DFT results

| Crystal | Case | Functional | Remark | Charge state of lowest formation energy over the whole Si band gap [e] |
|---|---|---|---|---|
| O_N at a two-Si-backed N dangling-bond site near the Si2N2O/Si(001) interface | distance from interface 2 into the amorphous Si2N2O: 3.2 Å | HISS | one site in one model; shallow levels aren't counted | 0.00 |
| a Si vacancy with added 4 H near the interface of Si3N4 on Si(001) | 1.2 Å into the Si from interface 1 | r²SCAN | one site in one model; shallow levels aren't counted | 0.00 |
| Hf on Si's site near the interface of Hf0.5Zr0.5O2/SiO2 on Si(001) | 0.1 Å deep in amorphous Hf0.5Zr0.5O2 from its first interface with SiO2, interface 2, site bonded to 4 O | r²SCAN | one site in one model; shallow levels aren't counted | 0.00 |
| Si_3≡Si• with added SH near the interface of HfSiO4 on Si(001) | distance from interface 2 0.6 Å, within Si, underside (001) face adjoining HfSiO4 | HISS | one site in one model; shallow levels aren't counted; a lower structure may be missing; its depth differs with its charge | 0.00 |
| O interstitial near the Si(111) interface with SiO2 | interface 2, 0.7 Å deep in Si, 2 bonded Si neighbours when charged 0, 2 when charged -2 | r²SCAN | one site in one model; shallow levels aren't counted; the defect moves or rebonds away from this site | 0.00 |
| Si vacancy plus 4 H atoms near the interface of Si4O5N2 on an Si(001) substrate | 3.4 angstroms inside the silicon from interface 1 | HSE06 | one site in one model; shallow levels aren't counted | 0.00 |
| a Si dangling bond (backed by three Si) with added SH near the interface of HfO2 on Si(001) | 0.7 Å into the Si from interface 2, the lower (001) face of Si against HfO2 | r²SCAN | one site in one model; shallow levels aren't counted; a lower structure may be missing; the passivant also bonds to other atoms; a nearby site is lower; a lower state of another sort isn't counted; its depth differs with its charge | 0.00 |
| O vacancy near the interface of Al2O3 on SiO2 on Si(001) | interface 4 between the lower (001) face of Si and amorphous SiO2, 0.9 Å into the SiO2, 2 Si nearest neighbours | TASK | one site in one model; shallow levels aren't counted | 0.00 |